formula & space group & case & method & remark & result \\
\hline
Ir6TaGeSi & #174 & - & PW91 & - & density of states within about 0.2 eV of the Fermi energy 0.707 states/eV per atom \\
CaZn2Si2 & P4/nmm & - & LDA (VWN) & - & density of states within about 0.2 eV of the Fermi energy 0.208 states/eV per atom \\
CsKMoF6 & F-43m & - & r2SCAN & - & density of states within about 0.2 eV of the Fermi energy 0.821 states/eV per atom; spin polarization near the Fermi level 100 %; largest single-site spin moment (m_max) 1.728 Bohr magnetons \\
CrB-type yttrium monosilicide & - & biaxially strained by -1.2% in the (100) plane & MS2 & - & density of states within about 0.2 eV of the Fermi energy 0.487 states/eV per atom; average electron speed at the Fermi level 4.665 10⁵ m/s \\
MnFePt3Ni3 & #115 & - & WC & - & density of states within about 0.2 eV of the Fermi energy 0.800 states/eV per atom; spin polarization near the Fermi level -17.24 %; largest single-site spin moment (m_max) 3.308 Bohr magnetons \\
Ta2AsP & #44 & biaxially strained by -3% in the (001) plane & vdW-DF-C09 & - & density of states within about 0.2 eV of the Fermi energy 0.131 states/eV per atom; strain energy 34.83 meV atom⁻¹; mean in-plane normal stress in the tension-positive convention -11.48 GPa \\
ZrMo3N4 & #65 & - & PBEsol & - & density of states within about 0.2 eV of the Fermi energy 0.615 states/eV per atom \\
β′-AgZn & - & uniaxial ε_[111] = +1%, ε_⊥ = 0 & WC & - & density of states within about 0.2 eV of the Fermi energy 0.252 states/eV per atom; average electron speed at the Fermi level 13.99 10⁵ m/s \\
NiCu & #65 & - & PBEsol & doubtful: the average over energy may be far from the value at the Fermi level itself, and can even change the other way & density of states within about 0.2 eV of the Fermi energy 0.956 states/eV per atom \\
CsCl-type LuHg & - & - & PBEsol & - & density of states within about 0.2 eV of the Fermi energy 0.717 states/eV per atom; average electron speed at the Fermi level 4.982 10⁵ m/s; Drude plasma energy ħω_p averaged over directions 5.123 eV; ρ_0λ averaged over transport directions 11.97 10⁻¹⁶ Ω m² \\
Sc3W3Bi2 & #38 & pressurized to 2 GPa & PBE & - & density of states within about 0.2 eV of the Fermi energy 0.937 states/eV per atom \\
NbRuSi & #216 & - & r²SCAN+rVV10 & - & density of states within about 0.2 eV of the Fermi energy 1.160 states/eV per atom; average electron speed at the Fermi level 3.264 10⁵ m/s \\